DFT results

Q: What does WC give for TaW2Sn (Ama2)?
A: The N(E) within ~0.2 eV of E_F is 0.462 states/eV per atom.

Task: estimate the hybrid DFT (HSE06) result for CaPdAuGa2 (I-4m2) (2.5 GPa).
Answer: N(E) within ~0.2 eV of E_F 0.356 states/eV per atom

Task: estimate the r²SCAN+rVV10 result for CrV3P4 (Pm) (ε_biax = +1% in the (001) plane).
Answer: N(E) within ~0.2 eV of E_F 0.523 states/eV per atom

Task: estimate the DFT (PBEsol) result for Si5Sn (Cmmm).
Answer: N(E) within ~0.2 eV of E_F 0.469 states/eV per atom

Q: What does PBEsol+SOC give for Co4IrAl5 (P4/mmm) (remark: doubtful)?
A: The N(E) within ~0.2 eV of E_F is 0.413 states/eV per atom and the max. atomic spin moment m_s is 0.181 μ_B.

Task: estimate the hybrid DFT (HSE06) result for Ti2BiAs (R-3m) (at the lattice parameters of Zr2BiAs).
Answer: N(E) within ~0.2 eV of E_F 0.541 states/eV per atom, average v_F 3.376 10⁵ m/s, polycrystalline shear modulus in the Voigt-Reuss-Hill approximation 23.46 GPa, E_VRH 60.35 GPa, C11 82.94 GPa and C12 44.79 GPa

Task: estimate the DFT (r2SCAN) result for Sc3Cu4 (I4/mmm) (ε_biax = -1.6% in the (001) plane).
Answer: N(E) within ~0.2 eV of E_F 0.542 states/eV per atom, near-E_F spin polarization 33.00 %, max. atomic spin moment m_s 0.350 μ_B, elastic strain energy 3.251 meV per atom and average in-plane stress (σ_xx + σ_yy)/2 (tensile > 0) -1.980 GPa

Q: What does r²SCAN+rVV10 give for Hf2Zr2CN3 (P3m1) (at 1.5 GPa)?
A: The N(E) within ~0.2 eV of E_F is 0.244 states/eV per atom.